Simulation summary

Formula, Symmetry, Theory, Density of states within about 0.2 eV of the Fermi level [states/eV per atom], Mean Fermi velocity [10⁵ m/s]
CrIr intermetallic, Cmmm, PBEsol, 0.997, 2.845